DFT results

With DFT (r2SCAN), we obtain for Ge2InY2 in P4/mbm a reflectance at 250 nm of 56 % and a light transmittance τ_v of a layer of thickness 10 nm under daylight illumination of 23 %.

With DFT (r2SCAN), we obtain for NiTe2 in Pa-3 (wavelength: 250, thickness: 10) a reflectance at 250 nm of 42 %, a quasi-static Q_LSPR (−ε_1/ε_2) at 250 nm of 0.25, a lightness index L* of 77, a colour coordinate a* of -2, a color coordinate b* of 1 and a chroma of 2.